Simulation summary

Ca2Ir3PtGa4 (P-4m2) | DFT (r2SCAN) | states at the Fermi level: 0.35 per eV per atom
orthorhombic FeHfSi2 (Pnma) | DFT (r2SCAN) | plasma frequency: 2.01 eV | rms Fermi velocity: 3.35 ×10⁵ m/s | resistivity times mean free path: 42.0 ×10⁻¹⁶ Ω m² | lowest plasma frequency: 0.92 eV | highest plasma frequency: 2.73 eV | resistivity times mean free path along best axis: 24.5 ×10⁻¹⁶ Ω m²
Sr2Cu(HSeO3)2(SeO3)2 (P-1) | r2SCAN+U | mean field temperature: 46 K | Curie Weiss temperature: -46 K | magnon bandwidth: 24 meV | fastest magnon speed: 19 km/s
Li5FeBr8 (Cmmm) | r2SCAN+U | Curie Weiss temperature: -16 K
FrFeF3 (C2/m) | r2SCAN+U shifted to the HSE06 gap | refractive index at 589 nm (along b): 1.62 | refractive index at 589 nm (at 10° from a): 1.62 | refractive index at 589 nm (at 38° from c): 1.64
triclinic Mo6Nb2Ti (P-1) | DFT (r2SCAN) | quadrupole coupling size (Nb): 15.9 MHz | highest NQR line (Nb): 2.60 MHz
Sr2Cu3ZnAl4 (P-4m2) | DFT (r2SCAN) | states at the Fermi level per eV per atom of its element (Sr 4d): 0.60 | states at the Fermi level per eV per atom of its element (Cu 3d): 0.10 | states at the Fermi level per eV per atom of its element (Zn 3d): 0.016 | states at the Fermi level per eV per atom of its element (Al 3p): 0.61
tetragonal K5Cs2O2Cl3 (I4/mmm) | r2SCAN+rVV10 shifted to the HSE06 gap | refractive index at long wavelengths: 1.62 | electronic permittivity: 2.63 | refractive index at 589 nm: 1.66 | birefringence at long wavelengths: 0.083 | birefringence at 589 nm: 0.111 | onset of direct absorption at 1 per μm: 2.61 eV
monoclinic Ir3Rh3Sc2B4 (P2/m) | DFT (r2SCAN) | shear modulus: 123 GPa | Young's modulus: 318 GPa | Poisson ratio: 0.29 | density: 11.1 g/cm³ | hydrostatic bulk modulus: 252 GPa | universal anisotropy index: 0.12
GaCmTeO6 (P-31c) | DFT (r2SCAN) | net moment: 0.00 μB per formula unit
triclinic CsLi7P4O14 (P-1) | r2SCAN shifted to the HSE06 gap | refractive index at long wavelengths: 1.55 | electronic permittivity: 2.40 | refractive index at 589 nm: 1.56 | birefringence at long wavelengths: 0.009 | birefringence at 589 nm: 0.009 | Abbe number: 82
tetragonal CuTl2F4 (I4/mmm) | DFT (r2SCAN) | net magnetic moment: 0.0 μB/atom